Crystal; Space group; Case; Theory; Remark; Result
clean Mo(110) surface; -; gain peak (mostly the symmetric C-H stretch of CH3 bonded to C) in the infrared difference spectrum (after less before, reacting groups only, field normal to the surface, 20 cm-1 line width) of the step EtSH → SEt* + H* (EtSH dissociates at a bond to H), cell covering 1.1 square nanometres; r2SCAN+rVV10; "such values missed their lab check in r2SCAN+rVV10; the product may have lower forms"; harmonic frequency 3013 cm^-1
one yttrium atom on free-standing monolayer 1H-MoSe2 with oxygen in place of one selenium of the upper face; -; adsorption minimum, atom coming from beneath the sheet; r2SCAN+rVV10; this method missed its lab check; vertical displacement from the sheet midplane, upward positive -3.48 angstrom
Si2Cl6* → SiCl2SiCl3* + Cl*, Ni/Si-terminated NiSi(111), 1.9 acac nm⁻² precoverage; -; 1.54 nm² cell, acac: acetylacetonate; harmonic transition-state theory on RPBE//rev-vdW-DF2; "may be too fast, as any rise to the separated fragments isn't counted; the reactant is unbound in this method, so this means little"; "log₁₀ of the forward rate constant k_f (s⁻¹) at 200 °C -2.8; log₁₀ of the forward rate constant k_f (s⁻¹) at 300 °C -0.3; log₁₀ of the forward rate constant k_f (s⁻¹) at 400 °C 1.5"
AlN; -; defect pair of a nitrogen vacancy and a hafnium dopant on an aluminum site, charge -1, spin 1/2, about C1 symmetry, nucleus: Hf with 4 N at 2.09 to 2.93 Å, part of the defect and with the most spin; hybrid DFT (HSE06); -; "net unpaired spin inside the atomic Voronoi polyhedron 0.333 electrons; net s-electron spin within the atom's projector augmented-wave sphere 0.002 electrons; N_p↑ − N_p↓ in the atom's PAW sphere 0.019 electrons; atomic d spin population ρ_d (PAW sphere) 0.182 electrons"
transition state for O penetration into the Ir(100) surface; -; 1.7 O/nm², most stable subsurface site at depth ≤ 2.15 Å ↔ most stable site at depth 2.15–4.3 Å; rev-vdW-DF2; "the real surface reconstructs, unlike this one; the saddle leads to a state with a displaced host atom"; "max. host atom displacement 2.12 angstrom; deformation energy E_def of the host lattice 3.68 eV"
4H-SiC; P63mc; P on Si's site next to S on C's site, in its lowest form at each charge; DD-r2SCAN; "the pair may not be bound; not checked against measurements"; "defect relaxation volume in charge state +3 at E_F = E_VBM 7.7 Å³; relaxation volume in charge state +3 with the Fermi level at the conduction band minimum 9.2 Å³; ∂E^f/∂ε_biax, (001) plane, tensile ε > 0, q = +3, E_F = VBM -317 meV/%; lowest slope of formation energy vs. tensile strain among defect orientations, uniaxial stress along [100], charge +3, Fermi level at the valence band maximum -131 meV/%; max. dE_f/dε over orientations (uniaxial stress ∥ [100], tensile ε > 0, q = +3, E_F = E_VBM) -117 meV/%"
MgZnO2 (Pmc21) with Sn on 6.25% of the Mg sites (1.3×10²¹ cm⁻³); -; ordered alloy, periodic array of neutral dopants, at the undoped r2SCAN lattice, no spin-orbit coupling; TASK on r2SCAN geometries; not checked against measurements; "VBM energy of the doped crystal relative to the pristine VBM, after alignment at the host cores -0.005 eV; VBM spectral weight 90 %; Sn character at the top of the valence band 0.1 %"
diffusion of the O self-interstitial along the Σ13 (510)[001] symmetric tilt grain boundary in rock-salt MgO; -; charge 0; DD-PBE0; the same calculation in r2SCAN missed its lab check; [1-50] migration barrier 3.33 eV
undercoordinated O with one Hf neighbor near the interface of amorphous HfO2 on monolayer MoS2; -; 1.4 Å into the amorphous HfO2 from interface 1, total charge 0, reaction: O-H + H′2 → O-H′ + HH′; r2SCAN+rVV10 + harmonic transition-state theory; "one path at one site in one model; more than one step, with one saddle converged; only H's modes are counted; no tunnelling; not checked against measurements"; "forward kinetic isotope effect, k_H/k_D, at 125 °C 4.0; forward kinetic isotope effect, k_H/k_D, at 400 °C 2.6; k_r,H/k_r,D at 125 °C 4.0; k_r,H/k_r,D at 400 °C 2.6"
InGaZnO4 in a low-density amorphous state at 5.24 g/cm³; -; "In atom (bonded to 5 O; 3.89 Å from the defect) at an O vacancy (charge 0; the missing O was bonded to 2 Ga and 1 Zn; nearest metals Ga at 1.3 Å, Ga at 1.5 Å, Zn at 3.1 Å, Ga at 3.9 Å and In at 3.9 Å)"; LAK on r2SCAN geometries; "such values missed their lab check, which had only other elements; a learned potential made the glass"; ¹¹⁵In NMR quadrupolar coupling parameter C_Q 128 MHz
amorphous In-Ga-Zn oxide (In:Ga:Zn = 1:4:1); -; O atom (bonded to 3 Ga at 1.83 to 2.10 Å), defect-free, quenched sample 4; DFT (r2SCAN); "such values missed their lab check; a learned potential made the glass"; "¹⁷O NMR quadrupolar coupling parameter C_Q 5.50 MHz; quadrupole asymmetry parameter η 0.26"
the aqueous cleavage of the Si-O bond of Si(OSiH3)3-OSiH3 (a cluster model of SiO2) by F⁻ with NH4⁺; -; 3 further explicit waters, etchant at 1 mol/L, its parts already together, associative path; ωB97M-V/C-PCM//B3LYP-D4; this method missed its lab check; "free energy of activation ΔG_act (25 °C, max. rise from reactants or any prior minimum) 83.5 kJ mol⁻¹; per-bond log10 TST rate (rate in s⁻¹) for 1 M preassociated etchant at T = 25 °C -1.8"
hexagonal La2O3; -; defect pair of a zirconium dopant on a lanthanum site and an yttrium dopant on a lanthanum site, charge 0, spin 1/2, about Cs symmetry, nucleus: Y with 6 O at 2.25 to 2.41 Å, part of the defect, 3.95 Å from the atom with the most spin; r2SCAN on HSE06 geometries; "this charge is never the stable one; the isotropic part lacks core polarization"; "isotropic part of the ⁸⁹Y hyperfine tensor -6.23 MHz; ⁸⁹Y dipolar hyperfine coupling constant T (A∥ = A_iso + 2T) -0.26 MHz"
rutile SnO2; P42/mnm; Ga on Sn's site next to N on O's site, charge -1, spin 1/2, about C2v symmetry, nucleus: Sn with 5 O at 2.07 to 2.09 Å and 1 N at 2.11 Å, 2.11 Å from the atom with the most spin, mean of 2 alike; PBEsol on HSE06 geometries; -; net unpaired spin inside the atomic Voronoi polyhedron -0.005 electrons
vacant O site with NH introduced, near the interface of amorphous La2O3 on amorphous SiO2; -; within non-crystalline La2O3, 1.8 Å from interface no. 1; hybrid DFT (HSE06); "one site in one model; the passivant doesn't stay bonded at the defect; its depth differs with its charge"; total spin moment in charge state -2 0.00 Bohr magnetons
GaAs; -; chromium dopant on a gallium site, charge q = 0, 2S = 3; HSE06 (partly with r2SCAN force constants) + T-matrix and Boltzmann transport; "the same calculation in r2SCAN missed its lab check; leaves out scattering by the defect's spin or reorientation; rough, as its electronic state depends on the k-points; rough, as an atom is too loosely held to be harmonic"; "n_defect for a 10% reduction in κ_L at 300 K 1.3e+18 cm⁻³; n_defect for a 50% reduction in κ_L at 300 K 4.2e+19 cm⁻³"
TS2 for aqueous cleavage of the Y-O bond of YF2(H2O)-OY(OH)2(H2O) (Y2O3 cluster model) by H2O2 with its O-O bond intact; -; "3 further explicit waters, etchant at 1 mol/L, a path on which the metal first binds the new group; at this point: H transfer"; B3LYP-D4/C-PCM; -; "d(Y–O) for the bond to the leaving group 2.299 angstrom; unsigned wavenumber of the imaginary mode 577 cm^-1"
outward diffusive transport of nitrogen at the stepped (211)-oriented Rh surface; -; 1.4 N/nm², subsurface (≤ 2.15 Å deep) → surface, most stable site of each; rev-vdW-DF2 + harmonic transition-state theory; this method missed its lab check; "log10 of the rate coefficient in 1/s at 200 °C 11.0; log10 of the rate coefficient in 1/s at 300 °C 11.4; log10 of the rate coefficient in 1/s at 400 °C 11.6"
reaction Ni(iPr-dad)2* + O* → Ni(CH3CH(CH3)NCHCHNC(CH3)CH3)(iPr-dad)* + OH* on Ni(111); -; iPr-dad: 1,4-diisopropyl-1,4-diazabutadiene; r2SCAN+rVV10//rev-vdW-DF2; "this method puts whole depositions too far uphill; its magnetic state may differ from rev-vdW-DF2's; close to its periodic image, so may depend on the cell's size"; reaction energy with each species adsorbed separately -0.96 eV
Sb/Cu(110) (single adatom); -; -; transition-state theory on PBEsol with r2SCAN+rVV10's prefactor; the same calculation in r2SCAN+rVV10 missed its lab check on barriers; "per-path rate constant for hopping in the lowest-barrier direction at 25 °C 3.6e+06 s⁻¹; per-path rate constant for hopping in the lowest-barrier direction at 100 °C 5.1e+07 s⁻¹; per-path rate constant for hopping in the lowest-barrier direction at 250 °C 1e+09 s⁻¹; per-path rate constant for hopping in the lowest-barrier direction at 400 °C 5.4e+09 s⁻¹"
TaN; No. 189; interstitial helium diffusion, slowest diffusion direction, parallel to the (001) plane; r2SCAN + harmonic transition-state theory; "not checked against measurements; most of the impurity would be trapped at vacancies, so a measured diffusivity would be lower"; "base-10 logarithm of the diffusivity D (m²/s) at 100 °C -43.2; base-10 logarithm of the diffusivity D (m²/s) at 400 °C -26.7; base-10 logarithm of the diffusivity D (m²/s) at 800 °C -19.1; apparent activation energy of the diffusion coefficient at 400 °C 2.72 eV; log10 D_0 (D_0 in m²/s, T = 400 °C) -6.3"
the gas-phase abstraction RuF5 + CH3 → RuF4 + CH3F; -; -; ωB97M-V//ωB97X-D3(BJ); this method missed its lab check on transition metals' reaction enthalpies; "enthalpy of reaction at 298 K -229.3 kJ mol⁻¹; ΔG_r at 1 bar and 100 °C -232.7 kJ mol⁻¹; ΔG_r at 1 bar and 200 °C -232.8 kJ mol⁻¹; ΔG_r at 1 bar and 300 °C -232.6 kJ mol⁻¹; ΔG_r at 1 bar and 400 °C -232.1 kJ mol⁻¹"
B(NH2)2–NHB(NH2)2 cluster model of boron nitride with its B–N bond cleaved by acid hydrolysis with H3O⁺ in aqueous solution; -; 3 additional explicit water molecules, 1 M etchant, associative mechanism; ωB97M-V/SMD//B3LYP-D4; this method missed its lab check; "electronic energy of the pre-reaction complex with respect to the separated reactants -89.8 kJ mol⁻¹; electronic energy of the first transition state (B-O bond formation) relative to the separated reactants -62.8 kJ mol⁻¹; first-intermediate (adduct) electronic energy relative to the free reactants -77.7 kJ mol⁻¹; relative electronic energy of TS2 (H transfer, separated reactants as zero) -64.1 kJ mol⁻¹; electronic energy of the second reaction intermediate (adduct) measured from the reactants at infinite separation -108.9 kJ mol⁻¹; relative electronic energy of TS3 (H transfer, separated reactants set to zero) -98.1 kJ mol⁻¹"
HfO2 on (001)-oriented Si; -; "O atom (bonded to 3 Hf at 2.03 to 2.14 Å; 2.8 Å from the defect's centre; 7.2 Å into the amorphous HfO2 from the interface) at an O vacancy (charge 0; 6.6 Å into the amorphous HfO2 from the interface) in a stack"; HSE06 ΔSCF; "atoms' shifts narrowly missed their lab check; one small model of the interface"; ΔBE (O 1s, same atom, with defect minus without) -0.06 eV
amorphous ternary oxide containing gallium and zinc in a mole ratio of 1 to 5; -; "Zn atom (bonded to 5 O; 3.23 Å from the defect) at interstitial H (charge -1; as a hydroxyl; nearest metals Zn at 2.3 Å, Zn at 2.4 Å, Zn at 2.6 Å, Ga at 2.6 Å and Zn at 2.6 Å)"; DFT (r2SCAN); "not checked against measurements; a learned potential made the glass; metals trap two of the electrons, and in HSE06 such forms are almost never as stable as charge +1; includes a lasting rearrangement of the glass; without the cell's charged background, about 0.2 eV higher per unit of positive charge; with the core hole its sign may differ"; "Zn 1s XPS binding energy shift (initial-state approximation) referenced to the mean of all Zn sites in the defect-free film -0.62 eV; defect-induced initial-state shift in the Zn 1s binding energy of the same atom 0.05 eV"
amorphous ternary oxide containing indium and gallium in a mole ratio of 1 to 1; -; "O atom (bonded to 2 In and 1 Ga; 2.58 Å from the defect) at interstitial H (charge -1; as a hydroxyl; nearest metals Ga at 2.3 Å, Ga at 2.5 Å, In at 2.6 Å, Ga at 2.6 Å and In at 2.9 Å)"; LAK on r2SCAN geometries; "such values missed their lab check; a learned potential made the glass; metals trap two of the electrons, and in HSE06 such forms are almost never as stable as charge +1; includes a lasting rearrangement of the glass"; ¹⁷O NMR quadrupolar coupling parameter C_Q 5.51 MHz
elementary step CH3N(CH3)CH2C(CH3)O* + * → CH3CCH2N(CH3)CH3* + O* on Ni2Al3(10-11) with Al termination; -; -; r2SCAN+rVV10//rev-vdW-DF2; "the same calculation in rev-vdW-DF2 missed its lab check; the barrier may be far too high, as the path may not begin at the reactant's lowest pose"; "activation energy from the adsorbed reactant 0.94 eV; transition-state energy relative to the gas-phase reactant -2.40 eV"
beta-Si3N4; -; defect pair of a germanium dopant on a silicon site and a carbon dopant on a silicon site, net spin moment: 1 μB for charge -1, 0 μB for charge -2; DD-r2SCAN; such values missed their lab check; "lattice relaxation energy in charge state -1, starting from the relaxed structure of charge state -2 2.01 eV; electron–phonon coupling strength (Huang–Rhys factor) in charge state -1, from the geometry of charge state -2 36; 1D effective phonon energy ħΩ, charge -1, -1/-2 CCD 53 meV; lattice relaxation energy in charge state -2, starting from the relaxed structure of charge state -1 1.58 eV; electron–phonon coupling strength (Huang–Rhys factor) in charge state -2, from the geometry of charge state -1 19; 1D effective phonon energy ħΩ, charge -2, -1/-2 CCD 77 meV"
Ta4N5; No. 87; antimony dopant on a tantalum site; optB86b-vdW on r2SCAN geometries; not checked against measurements; defect formation energy of dissolved Sb, chemical potentials fixed by bulk Sb and bulk Ta 6.70 eV
adsorbed CH3CH(CH3)OH → adsorbed CH3C(CH3)OH + adsorbed H on Ru(0001) bearing 3.1 Me-amd ligands per nm²; -; 1.59 nm² cell, Me-amd: N,N'-dimethylacetamidinate; harmonic transition-state theory on r2SCAN+rVV10//rev-vdW-DF2; "the same calculation in rev-vdW-DF2 missed its lab check on clean surfaces' barriers; the barrier may be too high, as the path starts above the reactants' lowest state; may be too fast, as any rise to the separated fragments isn't counted"; "log₁₀ of the forward rate constant k_f (s⁻¹) at 200 °C -2.2; log₁₀ of the forward rate constant k_f (s⁻¹) at 300 °C 0.0; log₁₀ of the forward rate constant k_f (s⁻¹) at 400 °C 1.6; log10 of the reactive sticking probability at 300 °C, assuming no blocking by the layer -12.1"
ordered In0.25Al0.75As; No. 215; niobium dopant on an aluminum site, chemically ordered alloy; DD-RSH-CAM; -; "ZPL of the conduction-band-to-defect transition (initial charge state +1) 1.53 eV; relaxation energy for electron capture in charge state +1 0.15 eV; average phonon energy for electron capture in charge state +1 29 meV; lower-bound Huang-Rhys factor for capture of an electron by the defect with charge +1 5.3; classical activation energy for non-radiative electron capture by a centre of charge +1 3.09 eV; vertical emission energy for radiative electron capture by the +1 state 1.38 eV"
Pca2₁ Hf0.5Zr0.5O2 with La on 6.25% and Ta on 6.25% of the cation sites; -; (001) film, +2% biaxial strain, Hf14Zr14La2Ta2O64 SQS cell, homogeneous polarization switching via Pbcm with O crossing the cation planes; DFT (LDA); not checked against measurements; "polarization switching barrier 140.7 meV per formula unit; ΔE(reversed − initial), same dopant site occupancy -0.1 meV per formula unit; spontaneous polarization P_s (half the switched charge along c) 69.6 μC cm⁻²"